Simulation summary

Nb_Hf in FeB-type HfSi (1 of 16 replaced) was studied in DFT-PBE, where its density of states N(E) averaged over approximately EF ± 0.4 eV equals 0.299 states/eV per atom.
Au_Pd in Pd (1 of 27 replaced) was studied in DFT-PBEsol (remark: doubtful), where its density of states N(E) averaged over approximately EF ± 0.4 eV equals 1.525 states/eV per atom.
Within PBE+D3(BJ)-ATM+SOC, neutral C_i in YMg (P-6m2, no. 187) (periodic cell with 24 atoms) (remark: doubtful: the cells may differ in a second way, such as a distortion that only some of them made, so their differences needn't come from the stated change) is found to have a density of states N(E) averaged over approximately EF ± 0.4 eV of 1.124 states/eV per atom.
CuAl6 (C2/m) was studied in DFT-PBE, where its density of states N(E) averaged over approximately EF ± 0.4 eV equals 0.391 states/eV per atom.
Within DFT-PBE, Pd3PtGe2Si2 (Pm) is found to have a density of states N(E) averaged over approximately EF ± 0.4 eV of 0.269 states/eV per atom.
Neutral v_Ti in CdI2-type TiTe2 (periodic cell with 27 atoms) was studied in r2SCAN+D3(BJ), where its density of states N(E) averaged over approximately EF ± 0.4 eV equals 0.433 states/eV per atom.
Ta_Zr in TiZrSi2 (P21/m, no. 11) (25% Ta doping) was studied in DFT-r2SCAN, where its density of states N(E) averaged over approximately EF ± 0.4 eV equals 0.337 states/eV per atom.
Au_Ta in bcc Ta (1 of 32 replaced) was studied in rVV10, where its density of states N(E) averaged over approximately EF ± 0.4 eV equals 1.120 states/eV per atom.
Cu3Au-type Pt3V was studied in DFT-PBEsol, where its density of states N(E) averaged over approximately EF ± 0.4 eV equals 1.024 states/eV per atom, its spin polarization around the Fermi energy equals 65.82 % and its maximum local spin moment equals 1.363 μB. In the lab, Pt3V (phase not stated) shows an ordered moment of 1 μB (for V, 1.7 K, atomically ordered).
Within DFT (LDA), S_N in rocksalt HfN (Fm-3m, no. 225) (1 of 16 replaced) is found to have a density of states N(E) averaged over approximately EF ± 0.4 eV of 0.299 states/eV per atom.
Within optB88-vdW, a neutral Se vacancy (site 3 of 4) in NbWMo2Se8 (P-6m2) (36-atom cell) is found to have a density of states N(E) averaged over approximately EF ± 0.4 eV of 0.297 states/eV per atom.
Ti4Zr2TaHfSi8 (Cm, no. 8) was studied in DFT-PBEsol, where its density of states N(E) averaged over approximately EF ± 0.4 eV equals 0.372 states/eV per atom and its ΔH_mix relative to HfZrTi2Si4 (Pm) and TaZrTi2Si4 (Pm) equals -1.367 meV per atom.
Se_S (next to 3 Cu) in TiCuK2S4 (P-6m2, no. 187) (1 of 16 replaced) was studied in PW91 (remark: doubtful: the run may have ended in a false, metastable or unconverged electronic or spin state), where its density of states N(E) averaged over approximately EF ± 0.4 eV equals 0.533 states/eV per atom, its M_tot per cell equals 0.000 μB and its maximum local spin moment equals 0.000 μB.
Within DFT-PBE, neutral C_i in MoHfN2 (P-6m2, no. 187) (periodic cell with 36 atoms) is found to have a density of states N(E) averaged over approximately EF ± 0.4 eV of 0.296 states/eV per atom.
RuRhAl2 (Pm) was studied in SCAN (remark: doubtful), where its density of states N(E) averaged over approximately EF ± 0.4 eV equals 0.322 states/eV per atom.
Within rev-vdW-DF2, Zn substituting for Li in LiBi (P4/mmm) (6.25% Zn) (remark: doubtful: differences from other cells or methods may come from unequal k-meshes, smearings or other settings) is found to have a density of states N(E) averaged over approximately EF ± 0.4 eV of 0.347 states/eV per atom.
Within DFT-r2SCAN, MoNb2CN2 (P-6m2, no. 187) is found to have a density of states N(E) averaged over approximately EF ± 0.4 eV of 0.281 states/eV per atom.
Ta_W in Cu4WTi (F-43m, no. 216) (12.5% Ta doping) was studied in DFT-PBE, where its density of states N(E) averaged over approximately EF ± 0.4 eV equals 1.106 states/eV per atom, its spin polarization around the Fermi energy equals -9.71 %, its M_tot per cell equals 14.2 μB and its maximum local spin moment equals 0.718 μB.
RuLaSi (P4/nmm, no. 129) was studied in r2SCAN+rVV10, where its density of states N(E) averaged over approximately EF ± 0.4 eV equals 0.654 states/eV per atom.
Within optB88-vdW, Ga2In2PSb3 (R3m, no. 160) is found to have a density of states N(E) averaged over approximately EF ± 0.4 eV of 0.103 states/eV per atom.
PtSeS (P3m1) was studied in r2SCAN+D3(BJ), where its density of states N(E) averaged over approximately EF ± 0.4 eV equals 0.086 states/eV per atom.
Within DFT-PBEsol, In4CuPd (I422, no. 97) is found to have a density of states N(E) averaged over approximately EF ± 0.4 eV of 0.396 states/eV per atom.
Within vdW-DF, a neutral In vacancy in rock-salt InP (Fm-3m) (32-atom cell) is found to have a density of states N(E) averaged over approximately EF ± 0.4 eV of 0.545 states/eV per atom.
Zr substituting for W (next to 4 Ge and 6 Si) in WSiGe (Pmmn) (12.5% Zr) was studied in DFT-PBEsol, where its density of states N(E) averaged over approximately EF ± 0.4 eV equals 0.252 states/eV per atom.
Within AM05, P_C in NbTaC (P3m1, no. 156) (1 of 9 replaced) is found to have a density of states N(E) averaged over approximately EF ± 0.4 eV of 0.406 states/eV per atom.
Neutral Ga_Hf (13-fold site) in Ga2FeHf6 (P-62m, no. 189) (periodic cell with 27 atoms) was studied in DFT-PBEsol, where its density of states N(E) averaged over approximately EF ± 0.4 eV equals 0.916 states/eV per atom.
Within LAK, Sn2Li7 (Cmmm, no. 65) is found to have a density of states N(E) averaged over approximately EF ± 0.4 eV of 0.148 states/eV per atom.
Within DFT-PBE, Pt_Ag (site 2 of 4) in AlAgTe2 (Pm, no. 6) (1 of 8 replaced) is found to have a density of states N(E) averaged over approximately EF ± 0.4 eV of 0.446 states/eV per atom.
Within DFT-PBEsol, a neutral Ti-on-Hf antisite in Hf3TiN4 (Pm-3m) (32-atom cell) is found to have a density of states N(E) averaged over approximately EF ± 0.4 eV of 0.361 states/eV per atom.
Within DFT (LDA), a neutral Si vacancy in fluorite-type CoSi2 (Fm-3m) (24-atom cell) is found to have a density of states N(E) averaged over approximately EF ± 0.4 eV of 0.430 states/eV per atom.
Ge_Si (site 1 of 2) in ZrHfCo4Si4 (Cmmm, no. 65) (8.33% Ge doping) was studied in DFT (LDA), where its density of states N(E) averaged over approximately EF ± 0.4 eV equals 0.608 states/eV per atom.
Hf2SSe2Te (P3m1, no. 156) was studied in DFT (LDA), where its density of states N(E) averaged over approximately EF ± 0.4 eV equals 0.489 states/eV per atom.